Simulation summary

ScPdAl4 (Cmcm, orthorhombic) by r2SCAN => shear modulus 52.5 GPa, Young's modulus 135 GPa, Poisson ratio 0.28, density 4.17 g/cm³, hydrostatic bulk modulus 102 GPa, universal anisotropy index 0.46
Ag3Cu3P2S8 (P1) by r2SCAN + SOC => valence spin splitting 0.00 meV, conduction spin splitting 0.00 meV
MnPd4Pt4 (I4/mmm, tetragonal) by r2SCAN => bulk modulus 207 GPa
Ba6BiSb2P (P21/c, monoclinic) by r2SCAN+rVV10 => volume 45.4 Å³/atom
Sr2AlH7 (C2/c, monoclinic) by r2SCAN => energy of formation -0.51 eV/atom
RhBiSb (P21/c, monoclinic) by r2SCAN => resistivity times mean free path along worst axis 129 ×10⁻¹⁶ Ω m²
Ge3Si (P-4m2, tetragonal) by r2SCAN => bulk over shear modulus 1.31, longitudinal sound speed 5.83 km/s, transverse sound speed 3.58 km/s, mean sound speed 3.96 km/s, Debye temperature 420 K, minimum lattice thermal conductivity 0.92 W/(m K)
C12H15FN2O4 (C2, monoclinic) by r2SCAN+rVV10 => electron mass (along c) 4.4 m_e, electron mass (along b) 43 m_e
Sc3Ru (Cmcm, orthorhombic) by r2SCAN (remark: metallic, and in good metals electrons carry most of the heat) => bulk over shear modulus 2.52, longitudinal sound speed 4.92 km/s, transverse sound speed 2.51 km/s, mean sound speed 2.81 km/s, Debye temperature 303 K, minimum lattice thermal conductivity 0.73 W/(m K)
Mg14MnZn (Amm2, orthorhombic) by r2SCAN => energy of formation 0.02 eV/atom
Hf2V2C3 (C2/m, monoclinic) by r2SCAN => states at the Fermi level per eV per atom of its element (Hf 5d) 0.27, states at the Fermi level per eV per atom of its element (V 3d) 0.86, states at the Fermi level per eV per atom of its element (C 2p) 0.074
SrGaSbO (P63mc) by GW (G₀W₀@r2SCAN) => theoretical least direct gap 2.30 eV, quasiparticle weight at valence top 0.78, quasiparticle weight at conduction bottom 0.79, theoretical band gap with spin-orbit coupling 1.79 eV, theoretical least direct gap with spin-orbit coupling 2.09 eV
Sc5NiIr4 (P4/mmm) by r2SCAN => theoretical band gap 0.00 eV
NaTl(SeO4)2 (C2/m, monoclinic) by r2SCAN shifted to the HSE06 gap => onset of direct absorption at 1 per μm 4.16 eV, theoretical onset above band gap 0.87 eV, onset of direct absorption at 10 per μm 4.69 eV, direct absorption at 589 nm 0.00 per μm, efficiency of an ideal solar cell 0.5 μm thick by direct absorption 0.3 %
BaMg2ZnSi (I4mm, tetragonal) by r2SCAN => mean Bader charge (Ba) 1.19 e, mean Bader charge (Mg) 1.34 e, mean Bader charge (Zn) -1.60 e, mean Bader charge (Si) -2.27 e
Ba2CoSbO6 (I4/mmm, tetragonal) by r2SCAN+U => log moment slope with log volume 0.06, hydrostatic bulk modulus 126 GPa
Tl3NdEr2S6 (C2/m) by r2SCAN+rVV10 => distance to the next valence band 1.04 eV
CaSn4 (Cmcm, orthorhombic), Mössbauer hyperfine parameters of 119Sn by r2SCAN => mean isomer shift against CaSnO3 or SnO2 2.52 mm/s
Sc5Pd2As (I4/mcm, tetragonal) by r2SCAN => volume 20.0 Å³/atom
Ta3V (Cmcm, orthorhombic) by r2SCAN => resistivity times mean free path along worst axis 11.9 ×10⁻¹⁶ Ω m²
BaWN3 (P1, triclinic) by r2SCAN shifted to the HSE06 gap => refractive index at long wavelengths 2.67, electronic permittivity 7.15, refractive index at 589 nm 3.07, birefringence at long wavelengths 0.250, birefringence at 589 nm 0.677, onset of direct absorption at 1 per μm 2.18 eV
Nb5Pt (Cmmm, orthorhombic) by r2SCAN => states at Fermi level with spin-orbit coupling 0.74 per eV per atom, cohesive energy with spin-orbit coupling 6.42 eV/atom
C16H20FNO2 (P1) by r2SCAN+rVV10 => electron density of states mass 5.3 m_e, effective density of conduction states at 300 K 3e+20 per cm³, distance to the next conduction band 0.05 eV, hole mass 40 m_e, hole density of states mass 14 m_e, effective density of valence states at 300 K 1.3e+21 per cm³
Ca2ZnSi3 (Fmmm) by r2SCAN => bulk modulus 68 GPa